Calculations on the Liᵢ⁰ defect in MgZn₃SSe₃ (P3m1) (32-atom supercell, referenced to the pure elements) with r²SCAN+SOC (remark: doubtful: it includes the strain energy of another functional's geometry) yield a defect formation energy of 0.88 eV.

Calculations on C substituting for N (next to 1 In and 5 Sc) in Sc4InGaN6 (Pm) (1 in 12) with DFT (LDA) (remark: doubtful: it includes the strain energy of another functional's geometry) yield a substitution energy of 4.46 eV.

With DFT-PBEsol, we obtain for RhPdZnAl (P4mm) a density of states within about 0.2 eV of the Fermi level of 0.304 states/eV per atom, a mean Fermi velocity of 5.946 10⁵ m/s, a shear modulus (Hill average) of 66.99 GPa, a Young's modulus (Hill average) of 179.5 GPa, an elastic constant C11 of 233.4 GPa and an elastic constant C12 of 170.1 GPa.

Calculations on the Si_B defect in Al₆BAs₇ (R3m) (on 1 of 4 sublattice sites) with DFT-HSE06 (remark: doubtful) yield a net spin moment of the cell of 0.000 μB and a largest spin moment on one atom of 0.000 μB.